Simulation summary

the (010) triclinic Au3 Ge1 Sb1 surface (space group P-1, no. 2) (18.7 Å film) was studied in LDA (remark: doubtful: it includes the strain energy of another functional's geometry), where its γ_surf equals 0.73 J/m^2.
orthorhombic Al1 Co1 Nb1 Pt1 (space group F222, no. 22) was studied in LDA, where its spin polarisation of the electronic states near the Fermi level equals 18.00 % and its maximum site-projected spin moment equals 0.847 μ_B.
Within HISS+SOC, monoclinic Pb3 S4 Se1 Sn3 Te1 (space group Cm, no. 8) (remark: doubtful: the gap is so narrow that the bands may be crossed or inverted) is found to have a theoretical band gap of 0.10 eV.
Within r2SCAN, AgAl4InSe8 (space group P-42m) is found to have an E_f of -0.86 eV per atom.
O(i) (q = 0) in trigonal Au2 Ba5 Sr2 (space group P-3m1, no. 164) (36-atom cell) was studied in r2SCAN (remark: doubtful: the moment doesn't fit the electron count, so bands are partly filled on this k-mesh), where its total spin magnetic moment of the cell equals 1.539 μ_B and its maximum site-projected spin moment equals 0.341 μ_B.
The (100) surface of BeZnGe2As4 (space group I-42m) (11.1 Å film) was studied in HISS (remark: doubtful: it includes the strain energy of another functional's geometry), where its γ_surf equals 1.16 J/m^2.
O substituting for N (site 6 of 7) in HfZr5TiN7 (space group Cm) (1 in 21) was studied in r2SCAN, where its a-axis length equals 5.550 Å, its lattice constant b equals 3.203 Å, its lattice constant c equals 18.43 Å, its average nearest-neighbor distance at the 6-coordinate dopant site equals 2.359 Å and its ΔV/V (per-atom volumes) equals 0.037 %.
The (010) surface of InBiS2 (space group C2/m) (3.7 Å film) was studied in r2SCAN, where its γ_surf equals 0.29 J/m^2.